Computed values

## VCu3SeS3 (R3m)
r2SCAN meta-GGA results
average atomic basin volume of copper from Bader analysis: 13.8 Å³
average atomic basin volume of vanadium from Bader analysis: 9.3 Å³
average atomic basin volume of selenium from Bader analysis: 30.0 Å³
average atomic basin volume of sulfur from Bader analysis: 26.4 Å³

## PtNiS4 (P2/m)
HSE06 hybrid DFT results
calculated bandgap: 0.42 eV

## InAuNiY (F-43m)
r2SCAN meta-GGA results
minimum Ni–In interatomic distance: 2.91 angstrom
minimum Y–Au interatomic distance: 2.91 angstrom
minimum Y–Ni interatomic distance: 2.91 angstrom

## Rh2PrB2C (I4/mmm)
r2SCAN meta-GGA results
minimum B–C interatomic distance: 1.50 angstrom
minimum Rh–B interatomic distance: 2.21 angstrom
minimum Pr–C interatomic distance: 2.73 angstrom

## TaMoIr2 (I4/mmm)
r2SCAN meta-GGA results
maximum ρλ over the transport axes: 9.72 ×10⁻¹⁶ Ω m²

## SnCa5Cl12 (C2/m), Sn-119 Moessbauer spectrometry
r2SCAN+rVV10 results
isomer shift (IS) at the Sn site relative to CaSnO3 or SnO2: 4.39 mm/s
Sn quadrupole splitting: -0.33 mm/s
principal EFG component Vzz at the Sn site: 3.93 ×10²¹ V/m²
EFG asymmetry parameter η at the Sn site: 0.00

## Sr6Pd2N (P21/c)
r2SCAN meta-GGA results
Js: 0.017 T
spin polarisation at the Fermi level: -25 %

## Rh6SrP4 (P-6m2)
r2SCAN meta-GGA results
average atomic basin volume of strontium from Bader analysis: 15.0 Å³
average atomic basin volume of rhodium from Bader analysis: 14.8 Å³
average atomic basin volume of phosphorus from Bader analysis: 13.7 Å³

## In2Cu4MnTi (P4/mmm)
r2SCAN meta-GGA results
mean ε2 over 800–2500 nm (interband only, no Drude term): 24

## C7H8BrNO (P-1)
HSE06 hybrid DFT results
calculated lowest direct bandgap: 4.40 eV
calculated band-gap energy (incl. SOC): 4.35 eV

## GaZnCaSr (Amm2)
r2SCAN meta-GGA results
3d orbital population per Zn atom (occupied states): 10
centre of gravity of the occupied Zn 3d states with respect to the Fermi energy: -7.21 eV
4s orbital population per Ga atom (occupied states): 1.7
centre of gravity of the occupied Ga 4s states with respect to the Fermi energy: -5.81 eV
4p orbital population per Ga atom (occupied states): 3.4
centre of gravity of the occupied Ga 4p states with respect to the Fermi energy: -1.39 eV

## Co3ScP2 (C2/m)
r2SCAN meta-GGA results
3d orbital population per Sc atom (occupied states): 2.0
centre of gravity of the occupied Sc 3d states with respect to the Fermi energy: -2.85 eV
3d orbital population per Co atom (occupied states): 8.0
centre of gravity of the occupied Co 3d states with respect to the Fermi energy: -2.15 eV
3p orbital population per P atom (occupied states): 3.8
centre of gravity of the occupied P 3p states with respect to the Fermi energy: -5.30 eV

## K2TlCeSe4 (P2/m)
r2SCAN+rVV10 results
Ce atomic magnetic moment μ(Ce): 0.75 μ_B

## CuSc4C2Sb (P-6m2)
r2SCAN meta-GGA results
3d orbital population per Sc atom (occupied states): 1.8
3d orbital population per Cu atom (occupied states): 9.7
centre of gravity of the occupied Cu 3d states with respect to the Fermi energy: -3.12 eV
2p orbital population per C atom (occupied states): 3.5
centre of gravity of the occupied C 2p states with respect to the Fermi energy: -2.17 eV
5s orbital population per Sb atom (occupied states): 1.7

## AgCuZr4 (P4/mmm)
r2SCAN meta-GGA results
mean ε2 over 800–2500 nm (interband only, no Drude term): 40

## MoTi3N4 (Pm-3m)
r2SCAN meta-GGA results
CIE 1976 lightness: 89
colour parameter a*: -4
b* (CIELAB color): 24
CIELAB chroma C*: 24